crystal, symmetry, case, method, remark, activation energy of diffusion at a fixed vacancy concentration [eV]
molybdenum monocarbide, No. 187, "Ca diffusion by exchange with a vacancy, substitutional on the Mo site, paired with V_Mo", optB86b-vdW on r²SCAN geometries, the same calculation in r2SCAN missed its lab check, 2.39
V2AlC, P63/mmc, "Pt migration by the vacancy mechanism, on Al's site, paired with a vacancy of Al", r2SCAN, this method missed its lab check, 0.99
tungsten carbide, No. 187, "Hf diffusion by exchange with a vacancy, substitutional on the W site, paired with V_W", PBEsol on r²SCAN geometries, the same calculation in r2SCAN missed its lab check; may not be converged with the cell's size, 3.45
Ni2Al3, No. 164, "vanadium diffusion by exchange with a vacancy, substitutional on the Al site, paired with V_Al", RPBE on r²SCAN geometries, the same calculation in r2SCAN missed its lab check; an upper bound, 0.54
hafnium nitride, No. 225, "Be diffusion by exchange with a vacancy, substitutional on the N site, paired with V_N", PBEsol on r²SCAN geometries, the same calculation in r2SCAN missed its lab check, 3.77
Nb2N, P-31m, "Sc migration by the vacancy mechanism, on Nb's site, paired with a vacancy of Nb", PBEsol on r²SCAN geometries, the same calculation in r2SCAN missed its lab check, 3.25
hafnium carbide, No. 225, "Ru diffusion by exchange with a vacancy, substitutional on the C site, paired with V_C", PBEsol on r²SCAN geometries, the same calculation in r2SCAN missed its lab check, 2.01
ruthenium aluminide, No. 221, "Bi diffusion by exchange with a vacancy, substitutional on the Ru site, paired with V_Ru", optB86b-vdW on r²SCAN geometries, the same calculation in r2SCAN missed its lab check; may not be converged with the cell's size; an upper bound, 2.09